r2SCAN meta-GGA gives a Nb3W(111) slab (No. 225) a surface energy σ of 2.75 J m⁻².